Calculated properties

HfNbB4 (Immm) by DFT-r2SCAN => principal EFG component V<sub>zz</sub> at the Hf site 10.4 ×10²¹ V/m², Hf-site field-gradient asymmetry parameter 0.04, magnitude of the Hf quadrupole coupling constant 845 MHz, Hf NQR frequency ν<sub>NQR</sub> (highest line) 181 MHz, principal EFG component V<sub>zz</sub> at the Nb site 4.26 ×10²¹ V/m², Nb-site field-gradient asymmetry parameter 0.18